Q: What does HSE06 give for interstitial O near the interface of amorphous HfO2 on amorphous InGaZn4O7 (4.0 Å into the amorphous InGaZn4O7 from interface 2, bonded to 1 O at charge +2, bonded to 4 Zn at charge -2) (remark: one site in one model; a metastable level; this method missed its lab check)?
A: The trap energy E$_{T}$ − E$_{V}$ for the -1/-2 transition, with respect to the a-InGaZn$_{4}$O$_{7}$ valence band is 1.47 eV, the trap level (-1/-2) below E$_{C}$ of a-InGaZn$_{4}$O$_{7}$ is 1.01 eV, the trap energy E$_{T}$ − E$_{V}$ for the -1/-2 transition, with respect to the a-HfO$_{2}$ valence band is 1.49 eV and the trap level (-1/-2) below E$_{C}$ of a-HfO$_{2}$ is 4.06 eV.

Task: estimate the r2SCAN result for In_i near the a-Al$_{2}$O$_{3}$/a-InGaZn$_{4}$O$_{7}$ interface (d = 0.7 Å from interface 2 into a-InGaZn$_{4}$O$_{7}$, bonding: 5 O (q = +3), 5 O (q = +1)) (remark: one site in one model; one charge is only metastable; includes a wider rearrangement of the stack; the defect moves or rebonds away from this site; not converged with the cell's size; the same calculation in HSE06 missed its lab check).
Answer: trap energy E$_{T}$ − E$_{V}$ for the +3/+2 transition, with respect to the a-InGaZn$_{4}$O$_{7}$ valence band 4.15 eV